Calculated properties

According to ωB97M-V//ωB97X-D3(BJ), the gas-phase dissociative ionization e⁻ + ZnEt(NiPr2) → Zn(NiPr2)⁺ + C2H5 + 2 e⁻ (remark: not checked against measurements; a ground state's spin is unsure) has a thermochemical threshold energy at 0 K of 10.01 eV.
At the B2GP-PLYP-D3(BJ)//ωB97X-D3(BJ) level, the gas-phase dissociative ionization e⁻ + ZnCl2(OH2) → ZnCl2⁺ + H2O + 2 e⁻ (remark: not checked against measurements) shows a thermochemical threshold energy at 0 K of 12.23 eV.
According to PBE0-D3(BJ)//ωB97X-D3(BJ), the gas-phase dissociative electron attachment e⁻ + BH3(thf) → BH2(thf) + H⁻ (thf: tetrahydrofuran) (remark: not checked against measurements) has a thermochemical threshold energy at 0 K of 3.55 eV.
According to CCSD(T)//ωB97X-D3(BJ), the process PF$_{2}$(g) + e⁻ → PF(g) + F⁺(g) + 2e⁻ (remark: not checked against measurements) has a thermochemical threshold energy at 0 K of 22.40 eV.
According to ωB97M-V//ωB97X-D3(BJ), the gas-phase DEA pathway of SnH$_{3}$(NCO) with SnH$_{3}$⁻ as the ionic fragment and NCO as the neutral fragment (remark: not checked against measurements) has a thermochemical threshold energy at 0 K of 2.01 eV.
According to CCSD(T)//ωB97X-D3(BJ), dissociative electron ionisation of an isolated CF$_{3}$CHFCHF$_{2}$ molecule into CF$_{3}$CHF⁺, neutral CHF$_{2}$ and 2 outgoing electrons (parent molecule: 1,1,1,2,3,3-hexafluoropropane) has a thermochemical threshold energy at 0 K of 13.56 eV.
According to PBE0-D3(BJ)//ωB97X-D3(BJ), the gas-phase dissociative ionization e⁻ + PCl2(NHtBu) → PCl(NHtBu)⁺ + Cl + 2 e⁻ (remark: not checked against measurements) has a thermochemical threshold energy at 0 K of 10.07 eV.
According to r²SCAN-D4//ωB97X-D3(BJ), O⁻ formation from gaseous MoOS$_{2}$ by electron-induced ion-pair dissociation, leaving MoS$_{2}$⁺ (remark: not checked against measurements; the double hybrid and the other functionals disagree) has a thermochemical threshold energy at 0 K of 12.66 eV.